Computed values

tetragonal La<sub>2</sub>MgNi<sub>4</sub>As<sub>3</sub> (space group P-4m2) by r²SCAN -> mean ε2 over 800–2500 nm (interband only, no Drude term) 24